Calculated properties

When an O atom (bonded to 1 In, 1 Ga and 1 Zn at 1.81 to 2.13 Å) in a-InGaZnO4 at a low density of 4.75 g/cm³ (defect-free, quenched sample 1) is calculated with r2SCAN with semicore states (remark: such values missed their lab check; a learned potential made the glass), the ¹⁷O quadrupole coupling C_Q (eQV_zz/h) is 5.54 MHz.
We ran DD-r2SCAN on N_Ga in hexagonal GaN (in its lowest form at each charge) (remark: not checked against measurements) and found that its relaxation volume for q = +1, E_F at the VBM is -7.7 Å^3, its relaxation volume in charge state +1 with the Fermi level at the conduction band minimum is -1.7 Å^3, its linear strain dependence of the formation energy under in-plane biaxial tension on (001), defect charge +1, Fermi level pinned at the valence band edge is 306 meV/% and its linear coefficient of E_f(ε) for uniaxial stress in the [100] direction, ε > 0 in tension, charge state +1, ε_F at the VBM is 103 meV/%.
When TiO2:Y,Sb (rutile, 1 Y_Ti + 1 Sb_Ti in 8 f.u.) (lowest arrangement found, stress-free, space group C2/m, the ideal rutile cell's axes a ≤ b) is calculated with r2SCAN+rVV10 (remark: not checked against measurements; functionals disagree on whether it's polar; undoped rutile TiO2 comes out much too soft; includes local shifts around the defects), the P_ion (formal charges) is 0.0 μC cm⁻².
When Pb_Al in α-Al2O3 (charge +1, no free-carrier scattering, 1e20 defects/cm³, averaged over directions) is calculated with r2SCAN + T-matrix and Boltzmann transport (remark: this method missed its lab check on dopants that give free carriers; the defect's scattering is probably a little low; may not be converged in the phonon mesh), the κ_lat at 300 K with the defect modeled as a pure force-constant perturbation is 34.2 W/(m K).